Computed values

GaPO4 [I-4, no. 82] by DFT (PBE) => conduction-band effective mass 0.56 mₑ
SrPbZr2O6 [I-42m, no. 121], +3% biaxial strain parallel to (001), zero out-of-plane strain by DFT (PBE) (remark: doubtful) => conduction-band effective mass 0.50 mₑ
MgTiO3 [Pm-3m] by SCAN => conduction-band effective mass 0.34 mₑ
Rb3CrF6 [I4/mmm, no. 139] by RPBE (remark: doubtful) => conduction-band effective mass 1.85 mₑ
LuGa2AlSe6 [R3, no. 146] by DFT-LDA => conduction-band effective mass 0.08 mₑ
wurtzite BP [P63mc, no. 186] by PBE+D4 => conduction-band effective mass 0.34 mₑ [measured: BP (zincblende, F-43m): electron mass = 0.67 m_e (300 K)]
BeBrCl [Ima2, no. 46], ε_[001] = -2%, uniaxial by PBE+D3(BJ) => conduction-band effective mass 0.47 mₑ
PbZrO3 [Amm2, no. 38], ε_biax = +0.8% in the (010) plane by r2SCAN meta-GGA => conduction-band effective mass 0.36 mₑ
kalsilite (KAlSiO4) [P63], -3% biaxial strain in the (11-20) plane by optB88-vdW => conduction-band effective mass 0.50 mₑ
HfTi3O8 [P2/m, no. 10], -1.5% biaxial strain parallel to (100), zero out-of-plane strain by GFN1-xTB (tight binding) => conduction-band effective mass 1.34 mₑ
Cs2O [R-3m, no. 166], shear strain of +1.5% between the [0001] and [1-100] directions by DFT (PBE) => conduction-band effective mass 0.39 mₑ
Cd3SSe2 [Cm, no. 8], -1.5% uniaxial deformation along [001], cell otherwise fixed by DFT (PBEsol) => conduction-band effective mass 0.07 mₑ
CsCl-type NaI by PW91 => conduction-band effective mass 0.25 mₑ
WMoS2Se2 [P-6m2, no. 187], ε_[1-100] = -0.75%, uniaxial by PBE+D3(BJ) (remark: doubtful) => conduction-band effective mass 0.50 mₑ
Sb2ClBr5 [Amm2, no. 38] by PBE+D3(BJ) (remark: doubtful) => conduction-band effective mass 1.42 mₑ
Cd3Mg4S4Se3 [R3m, no. 160] by LAK (remark: doubtful: the differences between the cells may be largely numerical noise or rounding) => conduction-band effective mass 0.24 mₑ
InAl2P3 [P3m1], -3.6% biaxial strain in the (0001) plane, other dimensions held by DFT (PBEsol) => conduction-band effective mass 0.32 mₑ
GeSi7 [R3m, no. 160], ε_biax = +0.8% in the (0001) plane by GFN1-xTB (tight binding) => conduction-band effective mass 0.31 mₑ
InSc3O6 [Cm] by DFT (PBE) => conduction-band effective mass 0.55 mₑ
NaAgF2 [P3m1, no. 156] by TPSS => conduction-band effective mass 0.64 mₑ
KLiH2O2 [C2] by PBE+D3(BJ) => conduction-band effective mass 0.55 mₑ
LaLuTaNbO8 [P2, no. 3] by DFT (PBEsol) => conduction-band effective mass 2.29 mₑ
LiSbS3 [R3c] by DFT (PBEsol) => conduction-band effective mass 0.53 mₑ
ZrSSe [P3m1, no. 156] by DFT-LDA => conduction-band effective mass 0.49 mₑ
In2AlPAs2 [Cm, no. 8], pressure: 2 GPa by MS2 => conduction-band effective mass 0.08 mₑ
TaVO5 [P21/m, no. 11], ε_biax = +3% in the (010) plane by r2SCAN meta-GGA (remark: doubtful) => conduction-band effective mass 3.66 mₑ
rock-salt MgS, ε_biax = -1% in the (001) plane by DFT (PBE) => conduction-band effective mass 0.34 mₑ
TlMgLaMoO6 [F-43m, no. 216] by DFT (PBE) => conduction-band effective mass 0.98 mₑ
HfSiC2 [P3m1, no. 156] by DFT (PBEsol) => conduction-band effective mass 0.58 mₑ
Bi2Sb4Te9, sheet, +2% biaxial strain in its plane by DFT (PBE) => conduction-band effective mass 0.09 mₑ
Ba2HgB2O6 [R-3m, no. 166] by DFT (PBE) => conduction-band effective mass 0.39 mₑ
Zn2HfSiO6 [P21/c, no. 14] by r2SCAN meta-GGA => conduction-band effective mass 0.36 mₑ